Crystal, Space group, Method, Remark, Formation energy referenced to the Cm phases of Ta₅NbN₃ and Ta₅NbC₃ [meV/atom]
Ta₅NbC₂N, "P1, #1", PBEsol, doubtful: it includes the strain energy of another functional's geometry, -14.72